DFT results

Crystal; Symmetry; expt.; Method; Remark; Average electron effective mass [m_0]
YLuH2O2S2; Pm; -; hybrid DFT (HSE06); -; 1.32
Mg6SSe5; C2/m; -; N12; doubtful; 0.30
ordered WSe0.25S1.75; Cm; -; rev-vdW-DF2; doubtful; 0.52
Rb2CaZn2Se3S; Cm; -; DFT (r2SCAN); -; 0.27
Ca2ZrO4; Pbam; -; WC; -; 0.91
K3RbCl8F4; I4/mmm; -; DFT (LDA); -; 0.58
Pb4O2SBr2; C2/m; -; DFT-PBEsol; -; 0.25
YLuTa2O8; I-4; -; DFT (r2SCAN); -; 1.98
Al4PAs2Sb; I-42m; -; DFT-PBEsol; -; 0.23
MgZnC2N4; I212121; -; DFT (r2SCAN); -; 0.76
HHgOF; Pmn21; -; DFT-PBEsol; doubtful: the gap is so narrow that the bands may be inverted; 0.46
RbLiZnTe2; I-4m2; -; hybrid DFT (HSE06); -; 0.19
HgNO3I; Pnma; -; rVV10; -; 0.70
CsLu2Br7; Cmmm; -; DFT (r2SCAN); -; 0.84
CoRh3As4P4; P1; -; DFT (r2SCAN); -; 1.03
Ga2Te5; Cmc21; -; DFT (LDA); doubtful; 0.32
NaLi2AgIn2Ga2S8; C2; -; DFT-PBEsol; -; 0.23
Cd4ZnS4Te; C2; -; DFT-PBEsol; -; 0.09
Cd2SnSe4; I-4; -; HLE16; -; 0.28
CsKCd2P2; C2/m; -; DFT-PBEsol; -; 0.05
β-Si3N4; -; Si3N4 (amorphous): electron mass 0.5 m_e (film, approximate value); DFT (r2SCAN); -; 0.49
InAl4AsPSb3; Cm; -; optB88-vdW; doubtful; 0.23
B4PAsSb2; R3m; -; hybrid DFT (HSE06); -; 0.30
Li2MgZnN2; R3m; -; DFT (LDA); -; 0.20